Computed values

trigonal Sr3O2(CN2) (No. 164) / r2SCAN / maximum phonon frequency ω_max at the Gamma point (no NAC): 2170 cm-1 / Raman shift of the strongest line from 120 to 400 cm⁻¹: 258 cm-1 / Raman scattering efficiency of the strongest peak in the 120–400 cm⁻¹ range: 97.8 10⁻⁹ per cm and steradian / total Raman efficiency S_tot in the 120–400 cm⁻¹ window without LO lines: 162.9 10⁻⁹ per cm and steradian / fraction of the full spectrum's integrated Raman intensity due to the strongest line from 120 to 400 cm⁻¹: 24 %
orthorhombic NaLi2H3 (No. 71), gap: HSE06, wavelength: 589, thickness: 500 / r2SCAN / computed Kane energy EP of the lowest direct interband transition: 2.75 eV
orthorhombic Cs2SnF4 (No. 63) / r2SCAN+rVV10 / ρ: 4.43 g/cm^3 / cohesive energy Ec: 4.01 eV per atom
monoclinic CoSe2Cl2 (No. 10) / HSE06+D3 / maximum local magnetic moment: 0.06 μ_B / magnetisation μ0M: 0.03 T
rhombohedral Zn2P2Se6 (No. 148), start: r²SCAN / G₀W₀@r2SCAN / smallest direct quasiparticle gap from G0W0 on top of r2SCAN: 2.72 eV / Eg,dir − Eg (G0W0 on r2SCAN): 0.27 eV
orthorhombic RbCu2I3 (No. 63) / r2SCAN+rVV10 (remark: without LO-TO splitting) / highest-frequency Γ mode without LO–TO splitting: 179 cm-1
orthorhombic LaCu3Al2 (No. 65) / phonons alone in r2SCAN, at 300 K / electron λ_mfp (300 K, r2SCAN): 9.0 nm
BaTaTe3 (P63/mmc) / r2SCAN+rVV10, for the best-conducting or the mean polarisation / lowest plasmon excitation energy (polarization-averaged or polarized along the best-conducting direction): 6.47 eV